First-principles data

Calculations on Cu1 V1 Zn6 in P4/mmm with DFT (PBEsol) (remark: without LO-TO splitting) yield a top zone-centre optical mode of 257 cm-1. With rMS-RPBEl, we obtain for Ag1 Sn2 Te3 in Immm (uniaxial [010] strain of +2%) a calculated energy gap of 0.00 eV. With DFT (r2SCAN), we obtain for Cd1 O6 Ta2 in C2/m a low-frequency dielectric constant of 14.3. With CAM-B3LYP, we obtain for rhombohedral silver fulminate (AgNCO) a calculated direct band gap of 7.271 eV. Calculations on Ag3 Ge1 In2 in P6/mmm with MACE-MPA-0 (machine-learned potential) yield a formation energy from the elements of 0.14 eV per atom. With hybrid DFT (HSE06), we obtain for O3 Pt1 Sr1 in Cmcm (remark: doubtful) an electron effective mass of 1.08 m0. Calculations on ordered Mo0.5W0.5O3 in P4/n with DFT (PBEsol) yield a formation energy from the elements of -2.08 eV per atom. Calculations on Si3GeSn2 in P3m1 (-0.75% biaxial strain in the (0001) plane) with GFN1-xTB (tight binding) yield an average volume per atom of 25.5 Å³/atom. Calculations on Al1 Cu1 Ni1 Ti1 in F-43m (ε_biax = -0.5% in the (001) plane) with MACE-MPA-0 (machine-learned potential) (remark: without LO-TO splitting) yield a top zone-centre optical mode of 287 cm-1. Calculations on Ag1 C1 N1 S1 in Pnnm (ε_biax = +0.75% in the (001) plane) with DFT (r2SCAN) yield a min. optical phonon freq. at Γ (imag. as negative) of 13.31 cm-1. Calculations on Ca2 Sn1 Te3 in Immm with PET-OMAD-S (machine-learned potential) yield a modulus of rigidity (Hill average) of 24.59 GPa, a Hill-averaged Young's modulus of 61.00 GPa, a Poisson's ratio from the Hill-averaged bulk and shear moduli of 0.240, a polycrystalline longitudinal sound velocity of 3.743 km s⁻¹, a transverse sound velocity vt of the polycrystalline aggregate of 2.189 km s⁻¹ and a θD from the mean sound velocity of 229.2 K. With PBE0+SOC, we obtain for Ag3 N1 O3 Se1 in R3c an average volume per atom of 15.6 Å³/atom. With PET-OMat-S (machine-learned potential), we obtain for Hf1 Rh1 Si2 in Pmn2_1 an average volume per atom of 15.1 Å³/atom. Calculations on Ru2 Si1 Zr1 in Fm-3m (under 3 GPa pressure) with DFT (r2SCAN) yield a min. optical phonon freq. at Γ (imag. as negative) of 225.7 cm-1, a Tr(κL)/3 at room temperature of 17.59 W m⁻¹ K⁻¹ and an isotropic average of the lattice thermal conductivity tensor at room temperature in the absence of isotopic disorder of 20.07 W m⁻¹ K⁻¹. With DFT (PBEsol), we obtain for Ag6 Ga1 in C2/m a min. optical phonon freq. at Γ (imag. as negative) of 61.11 cm-1. With DFT-LDA, we obtain for chalcopyrite MgSnP2 an average volume per atom of 24.2 Å³/atom. With r2SCAN+D4, we obtain for Au1 Br2 Cl1 Na4 in P2/m a low-frequency dielectric constant of 6.7. Calculations on Al1 Ga3 N3 Sb1 in Cm with PET-MAD-S 1.6 (machine-learned potential) yield a modulus of rigidity (Hill average) of 67.01 GPa, a Hill-averaged Young's modulus of 170.9 GPa, a Poisson's ratio from the Hill-averaged bulk and shear moduli of 0.275, a polycrystalline longitudinal sound velocity of 6.166 km s⁻¹, a transverse sound velocity vt of the polycrystalline aggregate of 3.433 km s⁻¹ and a θD from the mean sound velocity of 465.7 K. Calculations on O4 Sb1 Ta1 in I4_1/a with MACE-MPA-0+D3(BJ) (machine-learned potential) yield a min. optical phonon freq. at Γ (imag. as negative) of -38.10 cm-1. With r2SCAN+rVV10, we obtain for Mg5 S2 Te4 Zn1 in Cm an electron effective mass of 0.23 m0. With HISS, we obtain for Cu2InAlSe3S in P1 an average volume per atom of 22.2 Å³/atom. With DFT (r2SCAN), we obtain for Tl3H2Br in Immm (at 1.5 GPa) a near-Fermi-level density of states (DOS, window half-width ≈ 0.2 eV) of 0.234 states/eV per atom. With PBE0, we obtain for ordered Ba0.8Ca0.2Te in I4/mmm a min. optical phonon freq. at Γ (imag. as negative) of 26.79 cm-1. With DFT (r2SCAN), we obtain for Ge1 Ni2 P1 Y1 in I4mm (in the unit cell of YRu2GeP) a bulk resistivity at room temperature of 23.4 uOhm cm.